Computed values

Formula & Space group & System & Functional & Remark & Result & experiment \\
\hline
rhombohedral CaCr$_4$S$_8$ & R-3m & spin-polarized, FM & DFT (PBE) & doubtful: it includes the strain energy of another functional's geometry & ΔH$_f$ -0.8 eV/atom & - \\
trigonal ordered Hg$_{0.5}$Zn$_{0.5}$Te & P3m1 & under uniaxial strain of +0.5% in the [0001] direction & DFT-LDA & - & V/N 30 Å^3/atom & - \\
tetragonal ordered Cd$_{0.5}$Zn$_{0.5}$S & P-4m2 & - & GW (G₀W₀@PBEsol) & - & calculated smallest direct gap 2.356 eV & - \\
wurtzite beryllium monoxide & - & under uniaxial strain of +2% in the [11-20] direction & HSE06@PBE & - & calculated bandgap 9.3 eV & unstrained BeO (P63mc): band gap 10.6 eV \\
3C-metallic silver & - & - & DFT (PBE) & - & average v$_F$ 13.93 10⁵ m/s; Hill shear modulus 27.40 GPa; E$_{VRH}$ 74.69 GPa; elastic stiffness coefficient c$_{11}$ 110.5 GPa; elastic stiffness coefficient c$_{12}$ 80.88 GPa; elastic stiffness coefficient c$_{44}$ 41.38 GPa & shear modulus 30.3 GPa (fcc), Young's modulus 82.7 GPa (isotropic), C11 124 GPa (single crystal, 300 K), C12 93.7 GPa (single crystal, 300 K, adiabatic), C44 43.7 GPa (single crystal, 293 K, isothermal) \\
hcp palladium & - & - & DFT (PBE) & doubtful & average v$_F$ 2.511 10⁵ m/s & - \\
monoclinic AlScTa$_2$O$_8$ & P2 & - & DFT (PBEsol) & - & V/N 11 Å^3/atom & - \\
tetragonal ordered PbZr$_{0.5}$Ti$_{0.5}$O$_3$ & P4mm & - & DFT (PBE) & - & calculated bandgap 2.4 eV & - \\
GeSi3O8 & Pmmm & - & SevenNet-l3i5 (machine-learned potential) & - & V/N 8 Å^3/atom & - \\
tetragonal CaNi$_2$P$_2$ & I4/mmm & - & DFT (PBEsol) & - & density of electronic states g(E) within roughly 0.2 eV on either side of the Fermi level 0.425 states/eV per atom; direction-averaged Drude plasma frequency 4.717 eV; ab-plane unscreened plasma frequency 4.342 eV; bare c-axis plasma frequency ω$_p$,c 5.389 eV; product of resistivity and electron mean free path, averaged over directions 12.00 10⁻¹⁶ Ω m²; basal-plane ρλ 13.57 10⁻¹⁶ Ω m² & - \\
SbTaCl8 & Cmmm & - & optB88-vdW & - & m$_h$* (harmonic average over directions) 1.116 m_0 & - \\
CrB-type NdGa & - & under biaxial strain of -1% in the (010) plane & DFT (PBE) & - & maximum first-shell bond length around gallium 2.620 Å; strain perpendicular to the (010) plane 0.843 % & - \\
InGaAl2Sb4 & Pm & -1.5% uniaxial strain along [001], other dimensions held & DFT (PBEsol) & - & calculated smallest direct gap 0.238 eV & - \\
trigonal CoNiCu & P3m1 & under biaxial strain of +1.5% in the (10-10) plane & DFT-LDA & - & c lattice constant 6.117 Å; D$_{calc}$ 9.552 g/cm^3; mean nearest-neighbour distance 2.415 Å; smallest first-neighbour distance of nickel 2.411 Å; maximum first-shell bond length around nickel 2.514 Å; strain perpendicular to the (10-10) plane -1.173 % & - \\
tetragonal PbAgOF & P4/nmm & - & SevenNet-l3i5 (machine-learned potential) & without LO-TO splitting & highest-frequency Γ mode without LO–TO splitting 306 cm-1 & - \\
empressite (AgTe) & - & under biaxial strain of -3.6% in the (001) plane & DFT (PBE) & - & maximum first-shell bond length around tellurium 3.342 Å; strain perpendicular to the (001) plane 5.070 % & - \\